{"formula": "Sn2Ge3SiN8", "sg": "C2", "case": "neutral Si-on-Ge antisite (site 2 of 2), 28-atom cell", "xc": "PBE", "average displacement of first-nearest-neighbor atoms away from the defect site [angstrom]": -0.101, "largest displacement of a host atom [angstrom]": 0.116}